{"formula": "TiAl₂ intermetallic", "sg": "P6₃/mmc, hexagonal", "case": "neutral aluminum vacancy (site 2 of 2), 36-atom cell, Ti-rich growth conditions", "xc": "optB88-vdW", "remark": "doubtful: it includes the strain energy of another functional's geometry", "formation energy E_f [eV]": 0.2}
{"formula": "NbCoAl intermetallic", "sg": "Pnma, orthorhombic", "case": "(100) surface, film thickness 9.0 Å", "xc": "DFT (r2SCAN)", "theoretical E_gap [eV]": 0.0}
{"formula": "beta-GaTe", "case": "substitutional platinum impurity at the tellurium site, 1 of 16 replaced", "xc": "MACE-MPA-0+D3(BJ) (machine-learned potential)", "ΔE_sub [eV]": 1.5}
{"formula": "DyH2", "sg": "Fm-3m", "xc": "optB86b-vdW+U+SOC", "average DOS within approximately ±0.2 eV of the Fermi level [states/eV per atom]": 0.233, "largest local magnetic moment (spin contribution) [μB]": 4.903, "maximum absolute site-resolved orbital moment m_orb [μB]": 2.983}
{"formula": "lanthanum scandium oxide (LaScO₃)", "sg": "P2₁/m, monoclinic", "xc": "DFT (r2SCAN)", "ΔE_f [eV atom⁻¹]": -3.7}
{"formula": "Nb₄C₂SiGe", "sg": "P-6m2, hexagonal", "case": "substitutional oxygen impurity at the carbon site, 1 of 8 replaced", "xc": "hybrid DFT (HSE06)", "average DOS within approximately ±0.4 eV of the Fermi level [states/eV per atom]": 0.307}
{"formula": "NbRh₅ intermetallic", "sg": "Cmmm, orthorhombic", "xc": "DFT (r2SCAN)", "ΔE_f [eV atom⁻¹]": -0.4}
{"formula": "Sc2Ir5P2", "sg": "P4/mmm", "case": "neutral Ir vacancy (12-fold site), 36-atom cell, from the pure elements", "xc": "hybrid DFT (HSE06)", "remark": "doubtful: it includes the strain energy of another functional's geometry", "formation energy E_f [eV]": 2.6}
{"formula": "molybdenum tungsten vanadium selenide (MoWVSe₆)", "sg": "Cm, monoclinic", "xc": "vdW-DF-C09", "remark": "doubtful: it includes the strain energy of another functional's geometry", "ΔE_f [eV atom⁻¹]": -0.6}
{"formula": "chalcopyrite CuGaSe₂", "sg": "I-42d, tetragonal", "case": "substitutional thallium impurity at the gallium site, 1 of 8 replaced", "xc": "DFT (r2SCAN)", "theoretical max. energy gap near E_F [eV]": 0.307, "theoretical E_gap (HOMO-LUMO) [eV]": 0.307, "measured": "undoped CuGaSe2 (chalcopyrite, I-42d): band gap 1.68 eV"}
{"formula": "Mg₂YAu intermetallic", "sg": "F-43m, cubic", "case": "neutral yttrium vacancy, vs. pure elements, 32 atoms/cell", "xc": "DFT (r2SCAN)", "formation energy E_f [eV]": -0.6}
{"formula": "zirconium titanium carbide (Zr₂TiC₂)", "sg": "C2/m, monoclinic", "xc": "hybrid DFT (HSE06)", "average DOS within approximately ±0.4 eV of the Fermi level [states/eV per atom]": 0.310}
{"formula": "V₄SbSe₈", "sg": "I-4m2, tetragonal", "xc": "hybrid DFT (HSE06)", "average DOS within approximately ±0.4 eV of the Fermi level [states/eV per atom]": 0.172, "DOS spin polarization near E_F [%]": 26.92, "largest local magnetic moment (spin contribution) [μB]": 1.958}
{"formula": "Pd₅Cu₃ intermetallic", "sg": "Cmmm, orthorhombic", "case": "neutral palladium vacancy (site 3 of 3), 32-atom supercell", "xc": "r²SCAN+D3(BJ)", "average DOS within approximately ±0.4 eV of the Fermi level [states/eV per atom]": 0.835}
{"formula": "sodium rhodium selenide (NaRhSe₂)", "sg": "R-3m, rhombohedral", "case": "(11-20) surface, film thickness 5.7 Å", "xc": "DFT (PBEsol)", "electron work function [eV]": 4.1}
{"formula": "Sc₃Pd₂Cu intermetallic", "sg": "P4/mmm, tetragonal", "case": "(110) surface, film thickness 4.6 Å", "xc": "hybrid DFT (HSE06)", "theoretical E_gap [eV]": 0.0}
{"formula": "Y₈GaGe₃Te₄", "sg": "R-3m, rhombohedral", "xc": "DFT (PBEsol)", "average DOS within approximately ±0.4 eV of the Fermi level [states/eV per atom]": 0.433}
{"formula": "Co₅GaAl₄ intermetallic", "sg": "P4/mmm, tetragonal", "xc": "DFT (PBEsol)", "incompressibility [GPa]": 196}
{"formula": "Ba4AsP", "sg": "P4/mmm", "case": "(101) surface, 4.4 Å film", "xc": "hybrid DFT (HSE06)", "remark": "doubtful: it includes the strain energy of another functional's geometry", "surface formation energy [J m-2]": 0.4}
{"formula": "Sc₄CoZnGa₂ intermetallic", "sg": "R-3m, rhombohedral", "case": "neutral gallium antisite on the scandium site (14-fold site), 32-atom supercell", "xc": "PBEsol+DMFT", "max. long-lived d moment (PM state) [μB]": 0.931, "largest equal-time local magnetic moment of any d shell [μB]": 1.640}
{"formula": "gallium aluminum arsenide (Ga₄Al₃As₇)", "sg": "P1, triclinic", "case": "neutral aluminum antisite on the gallium site (site 1 of 2), 42-atom supercell", "xc": "r²SCAN+D3(BJ)", "theoretical max. energy gap near E_F [eV]": 1.731, "theoretical E_gap (HOMO-LUMO) [eV]": 1.731}
{"formula": "barium hafnium nitride (BaHf₃N₄)", "sg": "P6₃/mmc, hexagonal", "case": "substitutional phosphorus impurity at the nitrogen site (3-fold site), 1 of 24 replaced", "xc": "r²SCAN+SOC", "average DOS within approximately ±0.4 eV of the Fermi level [states/eV per atom]": 0.262}
{"formula": "Ca₅Mg₄Al intermetallic", "sg": "P4/mmm, tetragonal", "case": "neutral aluminum vacancy, vs. pure elements, 40 atoms/cell", "xc": "hybrid DFT (HSE06)", "remark": "doubtful: it includes the strain energy of another functional's geometry", "formation energy E_f [eV]": 0.6}
{"formula": "NiAlS2", "sg": "I-42d", "case": "(110) surface, 7.3 Å film", "xc": "DFT (LDA)", "average DOS within approximately ±0.2 eV of the Fermi level [states/eV per atom]": 0.608, "DOS spin polarization near E_F [%]": -21.39, "largest local magnetic moment (spin contribution) [μB]": 0.809}
{"formula": "potassium thallium sulfide (KTlS)", "sg": "P2₁/m, monoclinic", "case": "neutral thallium antisite on the potassium site, 36-atom supercell", "xc": "DD-RSH-CAM", "theoretical max. energy gap near E_F [eV]": 2.804, "theoretical E_gap (HOMO-LUMO) [eV]": 2.804}
{"formula": "Y3Tl", "sg": "R-3m", "case": "In substituting for Tl, under +0.75% of biaxial strain in the (111) plane, 1 in 9", "xc": "DFT (PBEsol)", "a [Å]": 6.816, "unit-cell edge length c [Å]": 8.253, "average of the 12 shortest interatomic distances from the doping site [Å]": 3.388, "volume change per atom [%]": 0.013}
{"formula": "LuPb₂SbO₆", "sg": "C2/m, monoclinic", "case": "neutral interstitial oxygen, 30-atom supercell", "xc": "DFT (r2SCAN)", "remark": "doubtful: the cell's symmetry or starting geometry may have kept it from a lower structure", "M_tot per cell [μB]": 2, "largest local magnetic moment (spin contribution) [μB]": 1.095}
{"formula": "Nb₄SbSe₈", "sg": "F-43m, cubic", "case": "(001) surface, film thickness 5.3 Å", "xc": "DFT (PBEsol)", "electron work function [eV]": 4.7}
{"formula": "Al₃In₂As₂Sb₃", "sg": "Cm, monoclinic", "xc": "PET-MAD-S 1.6+D3(BJ) (machine-learned potential)", "incompressibility [GPa]": 54}
{"formula": "Ta₂W intermetallic", "case": "slab model of the (001) surface, ≈10 Å thick, Ta → Nb substitution at the outermost Ta sites", "xc": "DFT (PBEsol)", "theoretical E_gap [eV]": 0.0}
{"formula": "Mg₃La₃Pd₂In intermetallic", "sg": "P-62m, hexagonal", "case": "(10-10) surface, film thickness 19.6 Å", "xc": "MS-B86bl", "remark": "doubtful: it includes the strain energy of another functional's geometry", "surface formation energy [J m-2]": 0.9}
{"formula": "IrRh₈ intermetallic", "sg": "I4/mmm, tetragonal", "case": "neutral iridium antisite on the rhodium site (next to 2 Ir and 10 Rh), 27-atom cell, Ir-rich growth conditions", "xc": "SevenNet-l3i5 (machine-learned potential)", "formation energy E_f [eV]": -0.1}